DFT results

BiTe2Br4 (No. 2), Sb-on-Te substitution (site 2 of 2), on 1 of 8 sublattice sites | HSE06+D3(BJ) (remark: doubtful: it includes the strain energy of another functional's geometry) | ΔE_sub 0.21 eV
ZrScN (No. 156), C-on-N substitution, on 1 of 9 sublattice sites | SevenNet-0 (machine-learned potential) | ΔE_sub 1.96 eV
AlGaNP (No. 8), Te-on-P substitution (site 2 of 3), on 1 of 9 sublattice sites | SOGGA11 (remark: doubtful: it includes the strain energy of another functional's geometry) | ΔE_sub 1.97 eV
SnGa2CdO6 (No. 15), Bi-on-Sn substitution, on 1 of 4 sublattice sites | HSE06 hybrid DFT (remark: doubtful: it includes the strain energy of another functional's geometry) | ΔE_sub 2.88 eV
Sn3Y2La3 (No. 193), In-on-Sn substitution, on 1 of 12 sublattice sites | r2SCAN meta-GGA | ΔE_sub 0.85 eV
SnHgAg2S2Te2 (No. 42), Pb-on-Ag substitution, on 1 of 8 sublattice sites | MACE-MPA-0+D3(BJ) (machine-learned potential) | ΔE_sub 0.05 eV
IrRh5Al6 (C2/m), Ga substituting for Al (next to 2 Ir and 6 Rh), 1 in 18 | HSE06 hybrid DFT | ΔE_sub 0.94 eV
Al4GaP2As3 (No. 8), Zn-on-Al substitution (site 3 of 4), on 1 of 12 sublattice sites | HSE06 hybrid DFT (remark: doubtful: it includes the strain energy of another functional's geometry) | ΔE_sub 1.80 eV
GaRh2YSi (No. 129), Zr-on-Y substitution, on 1 of 8 sublattice sites | r2SCAN+SOC (remark: doubtful: it includes the strain energy of another functional's geometry) | ΔE_sub 0.91 eV
Fe2EuSi2 (No. 139), Cr-on-Fe substitution, on 1 of 10 sublattice sites | r2SCAN meta-GGA (remark: doubtful) | ΔE_sub 0.69 eV
CuAl2-type In2Ag, Ta-on-Ag substitution, on 1 of 8 sublattice sites | DFT-LDA (remark: doubtful: it includes the strain energy of another functional's geometry) | ΔE_sub 1.40 eV
β-MoGe2 (I4/mmm), Au substituting for Ge, 1 in 18 | r2SCAN+rVV10 | ΔE_sub 1.89 eV
CaLa3Bi4 (Pm-3m), Y substituting for La, 1 in 12 | r2SCAN meta-GGA | ΔE_sub 0.40 eV
Cu2CdSiS4 (Pmn21), Se substituting for S (site 1 of 3), 1 in 16 | r2SCAN meta-GGA | ΔE_sub 0.42 eV
wurtzite-stannite Cu2MgSiS4, B-on-Si substitution, on 1 of 4 sublattice sites | r2SCAN+D3(BJ)-ATM | ΔE_sub 1.36 eV
PtSnSe4 (No. 12), Bi-on-Se substitution (next to 2 Pt and 1 Sn), on 1 of 24 sublattice sites | r2SCAN+D3(BJ)-ATM | ΔE_sub 1.08 eV
Nb7BaO9 (No. 123), Se-on-O substitution (site 1 of 4), on 1 of 18 sublattice sites | SevenNet-l3i5 (machine-learned potential) | ΔE_sub 3.67 eV
germanium(IV) selenide (No. 122), Zn-on-Ge substitution, on 1 of 10 sublattice sites | r2SCAN meta-GGA | ΔE_sub 1.25 eV
Al3AsSb2 (No. 6), Mg-on-Al substitution (site 4 of 6), on 1 of 12 sublattice sites | vdW-DF3-opt1 (remark: doubtful: it includes the strain energy of another functional's geometry) | ΔE_sub 0.27 eV
HgCd5Te6 (No. 1), Mn-on-Cd substitution (site 4 of 5), on 1 of 10 sublattice sites | r2SCAN meta-GGA | ΔE_sub -0.05 eV
RbAuTe (P63/mmc), As substituting for Te, 1 in 8 | r2SCAN meta-GGA | ΔE_sub 0.97 eV
Ge3Zr2TiO9 (P3), B substituting for Ge (site 2 of 3), 1 in 9 | r2SCAN+rVV10 | ΔE_sub 0.75 eV
Re4YSi2 (No. 136), Pb-on-Si substitution, on 1 of 8 sublattice sites | DFT (PBEsol) | ΔE_sub 4.04 eV
TaNiSr2O6 (No. 87), Na-on-Sr substitution, on 1 of 8 sublattice sites | r2SCAN meta-GGA | ΔE_sub 4.25 eV
Cu2La2O5 (No. 55), Nb-on-La substitution, on 1 of 8 sublattice sites | r2SCAN+SOC (remark: doubtful: it includes the strain energy of another functional's geometry) | ΔE_sub 2.45 eV
Sn3Te2S2 (P-1), Bi substituting for Te, 1 in 10 | r2SCAN meta-GGA | ΔE_sub 0.73 eV
Sn2TiZr2Se10 (No. 156), Al-on-Sn substitution (site 1 of 2), on 1 of 6 sublattice sites | HSE06+D3(BJ) (remark: doubtful: it includes the strain energy of another functional's geometry) | ΔE_sub -0.45 eV
PtRb2Te2 (No. 12), Bi-on-Pt substitution, on 1 of 7 sublattice sites | MS0 (remark: doubtful: it includes the strain energy of another functional's geometry) | ΔE_sub 1.32 eV
Pb3Sn2S3Te2 (Cm), As substituting for S (next to 5 Pb and 1 Sn), 1 in 9 | DFT (PBEsol) (remark: doubtful) | ΔE_sub 1.21 eV
dipalladium silicide (No. 157), Bi-on-Pd substitution (4-fold site), on 1 of 18 sublattice sites | DFT (PBEsol) | ΔE_sub 4.01 eV
Cs2PdSb2 (C2/c), Ir substituting for Pd, 1 in 6 | r2SCAN meta-GGA | ΔE_sub 1.63 eV
Zn5SSe3Te (No. 160), As-on-S substitution, on 1 of 4 sublattice sites | DFT-LDA (remark: doubtful: it includes the strain energy of another functional's geometry) | ΔE_sub 1.94 eV